Computed values

Task: estimate the a learned potential result for amorphous Ge37Ga15Se48.
Answer: mass density 4.733 g/cm³, total atomic number density 37.88 atoms/nm³ and average coordination 3.23